| Crystal | Symmetry | System | Functional | Remark | Result | experimental value |
|---|---|---|---|---|---|---|
| 1T-PtS<sub>2</sub> | - | - | GGA-PBE | - | theoretical band gap 0.25 eV | band gap 0.95 eV (layer-type structure) |
| InSe | - | atomically thin sheet | GGA-PBE | - | mean in-plane Young's modulus of the sheet 45.89 N/m | - |
| ScZnInO4 | R3m | +1.5% shear strain between [0001] and [11-20] | GGA-PBEsol | - | mean distance to the nearest neighbour 2.024 Å; shortest distance from O to its first shell of neighbours 1.959 Å; longest distance from O to its first shell of neighbours 2.233 Å | - |
| tetragonal Pb<sub>2</sub>S<sub>2</sub>SeSn | I4mm | under uniaxial strain of +1.5% in the [100] direction | GGA-PBEsol | - | energy relative to the unstrained cell 1.073 meV/atom; uniaxial stress, positive in tension 0.899 GPa | - |
| PdTe<sub>2</sub> | - | atomically thin sheet, +2% equibiaxial in-plane strain | LDA+SOC | - | mean electron mass 0.42 m_e | - |
| tetragonal As<sub>2</sub>CuNiSr | I-4m2 | uniaxial [100] strain of +3%, laterally clamped | DFT-LDA | doubtful: it includes the strain energy of another functional's geometry | energy relative to the unstrained cell 17.40 meV/atom | - |
| orthorhombic S<sub>5</sub>SbTa | Cmcm | - | SevenNet-0 (machine-learned potential) | - | energy of formation -0.18 eV/atom | - |
| AuCu3-type ScIn3 | Pm-3m | - | vdW-DF-cx | - | density of states within about 0.2 eV of the Fermi level 0.476 states/eV per atom; mean Fermi velocity 6.513 10⁵ m/s; shear modulus (Hill average) 26.08 GPa; Young's modulus (Hill average) 68.68 GPa; elastic constant C11 97.08 GPa; elastic constant C12 45.02 GPa | - |